{"formula": "CoSi2", "sg": "Fm-3m", "case": "self-supporting film (orientation (111), thickness 1.53 nm), 15 atomic planes, both surfaces ending in Si 0.77 Å above the adjacent Co plane as cut, current in the [10-1] direction at 300 K, from atomic-sphere projections", "xc": "r2SCAN", "layer-resolved ballistic conductance fraction (layer 7 from the top, Si plane) [%]": 1.7, "layer-resolved ballistic conductance fraction (layer 8 from the top, Co plane) [%]": 13.8}
{"formula": "fluorosilicate glass (SiOF) with 7% F (modelled as Si36F8O68)", "case": "reaction Si-F + H2 → Si-H + HF of one molecule with one Si-F bond, at one 1.58 Å bond picked as typical, with the attacked Si bonded to F at 1.58, O at 1.60, O at 1.61 and O at 1.61 Å, and the leaving F to 1 Si", "xc": "r2SCAN on r2SCAN+rVV10 geometries", "remark": "not checked against measurements; the glass is a bond-switching model", "insertion energy of the intact molecule from the gas phase to a site beside the bond in the empty glass [eV]": -0.02}